Measurements on TaB2 (P6/mmm) find a density of 12.62 g/cm³ (hexagonal) and a cohesive energy of 502.9 kcal/mol (derived from the formation enthalpy). Calculations on AlB2-type TaB2 with r2SCAN+rVV10 yield a density of 12.34 g/cm^3, an energy above the convex hull of competing phases of 60 meV/atom, a cohesive energy per atom of 7.63 eV/atom and a total DOS at the Fermi energy of 0.31 per eV per atom.
With DFT-PBEsol, we obtain for rock-salt YTe in Fm-3m a density of 6.40 g/cm^3, an energy above the convex hull of competing phases of 38 meV/atom and a total DOS at the Fermi energy of 0.57 per eV per atom.
Calculations on Ca4Te3S in R3m with r2SCAN+rVV10 yield a density of 2.99 g/cm^3, an energy above the convex hull of competing phases of 368 meV/atom and a cohesive energy per atom of 4.13 eV/atom.
With r2SCAN+rVV10, we obtain for antiperovskite Y3SnC a density of 5.71 g/cm^3, an energy above the convex hull of competing phases of -38 meV/atom, a cohesive energy per atom of 5.65 eV/atom and a total DOS at the Fermi energy of 0.43 per eV per atom.
With r2SCAN+rVV10, we obtain for Bi4Sb3Te in Pm a density of 8.47 g/cm^3, an energy above the convex hull of competing phases of 53 meV/atom, a cohesive energy per atom of 2.65 eV/atom and a total DOS at the Fermi energy of 0.51 per eV per atom.
With r2SCAN+rVV10, we obtain for MgCd2Se3 in Cmc21 a density of 4.88 g/cm^3, an energy above the convex hull of competing phases of 8 meV/atom and a cohesive energy per atom of 3.06 eV/atom.
With r2SCAN+rVV10, we obtain for Sc3Ag4Zn2 in Cccm a density of 7.10 g/cm^3, an energy above the convex hull of competing phases of 95 meV/atom, a cohesive energy per atom of 3.42 eV/atom and a total DOS at the Fermi energy of 0.55 per eV per atom.
With DFT (r2SCAN), we obtain for La2Pt3P in R-3m a density of 12.75 g/cm^3, an energy above the convex hull of competing phases of 310 meV/atom, a cohesive energy per atom of 5.76 eV/atom and a total DOS at the Fermi energy of 0.52 per eV per atom.